DFT results

[r2SCAN+U] Np2NCl3 (C2/m): energy above the convex hull = 0.0 meV atom⁻¹, mass per unit volume = 6.54 g/cc
[r2SCAN+rVV10] monoclinic LiSr2LaTe4 (P2/m, no. 10): energy above the convex hull = 47 meV atom⁻¹, E_coh per atom = 4.25 eV atom⁻¹, mass per unit volume = 5.00 g/cc, E_form (SOC) = -1.777 eV atom⁻¹